Task: estimate the SCAN result for Ti2Re [P-3m1, trigonal].
Answer: density of states within about 0.2 eV of the Fermi energy 0.951 states/eV per atom and ⟨v_F⟩ 3.088 10⁵ m/s

Task: estimate the BEEF-vdW result for NbAuZn2 [Cmmm, orthorhombic].
Answer: density of states within about 0.4 eV of the Fermi energy 0.437 states/eV per atom

Q: What does GGA-PBEsol give for V3InO6 [R3]?
A: The second-order elastic constant C13 is 177.1 GPa, the second-order elastic constant C33 is 241.1 GPa, the second-order elastic constant C44 is 82.43 GPa, the max. atomic spin moment m_s is 1.625 μ_B, the ν_H is 0.365 and the v_L (polycrystal) is 7.189 km/s.

Q: What does HSE give for In3AsS2 [Immm, orthorhombic] (in the Sc3AsS2 lattice) (remark: without LO-TO splitting)?
A: The highest optical phonon frequency at Γ is 301 cm-1.